Formula & Space group & Theory & Result \\
\hline
Ba$_2$CuF$_6$ (barium copper fluoride) & I4/mmm, #139 & r2SCAN & density of states within about 0.2 eV of the Fermi level 0.055 states/eV per atom; spin polarisation near the Fermi level -100 %; largest spin moment on one atom 0.768 μB \\
Pb3ZrTiRuO9 & Amm2 & PBEsol & volume 12.9 Å³/atom \\